First-principles data

Formula; Symmetry; Case; Theory; Result
BaAg3Ge; I4mm; on the lattice of BaAg3Pb; PBEsol; lowest optical phonon frequency at Γ (imaginary shown as negative) 13.29 cm^-1
N1 Pt1 V3; Pm3̄m; -; PBEsol; "lowest optical phonon frequency at Γ (imaginary shown as negative) 153.0 cm^-1; electron-phonon coupling strength λ 0.561; 300 K electron mean free path 2.809 nm"
Ag2 Rb2 Se1 Te1; P6̄m2; -3% biaxial strain parallel to (101̄0); PBEsol; lowest optical phonon frequency at Γ (imaginary shown as negative) 40.39 cm^-1
In1 O1 Sn3; Pm3̄m; +2% biaxial strain parallel to (001), zero out-of-plane strain; r2SCAN; lowest optical phonon frequency at Γ (imaginary shown as negative) -229.5 cm^-1